Simulation summary

pyrochlore Y2V2O7 by r²SCAN -> largest atomic magnetic moment 0.84 μB, magnetization 0.19 T, absolute spin polarisation at the Fermi level 100 %, energy change from FM to the most stable non-FM ordering 9 meV per magnetic atom
orthorhombic CaZn2 (space group Imma) by r²SCAN -> density 4.59 g/cc, ΔE vs. competing phases -35 meV atom⁻¹, cohesive energy Ec 1.99 eV atom⁻¹, total density of states (TDOS) at EF 0.47 per eV per atom
CoTeO4 (space group P21/c) by r²SCAN -> bulk modulus B 167 GPa
AlGeO3 (space group P-31m) by r²SCAN -> calculated band gap 4.1 eV
NaGa(SO4)2 (space group C2/m) by HSE -> calculated smallest direct band-gap energy Eg,dir 6.92 eV
orthorhombic Ta2O5 (space group Pnma), start: HSE06 by GW (G0W0 from HSE06) -> calculated band gap 5.6 eV; vs observed: Ta2O5 (phase not stated): band gap = 3.85 eV (crystalline)
monoclinic RbLiCdO2 (space group C2/m) by AFQMC on cohesion (against r2SCAN) -> auxiliary-field quantum Monte Carlo correction to the cohesive energy 0.01 eV atom⁻¹
calcite-type InBO3 (space group R-3c) by derived from r2SCAN and from AFQMC on cohesion (with the RPA's size correction) -> E_coh/V (AFQMC) 0.543 eV/Å³